compound & space group & method & remark & result \\
\hline
Au2TlKI4 & I222 & DFT (PBEsol) & doubtful & mean electron mass 0.73 m_e \\
BiAsSe3 & R3m & HISS+SOC & - & calculated smallest direct gap 0.694 eV \\